Simulation summary

[GGA-PBEsol] hydroxylated (101) face of α-cristobalite SiO2 with 4.9 OH nm⁻² present as single silanols, band of the Si-O stretch of OH bonded to Si (2 modes per cell) at the reacting site after the step Hf-O-H* + InMe3 → Hf-O-InMe2* + CH4 (earlier: HfCl4 binds at O-H and loses Cl as HCl, then H2O replaces the grafted group's Cl with OH, releasing HCl (three times)), simulation cell of 1.6 nm² (remark: such values missed their lab check in r2SCAN+rVV10; noisy force constants; the product may have lower forms): intensity-weighted harmonic frequency ΣI_iω_i/ΣI_i = 941 cm⁻¹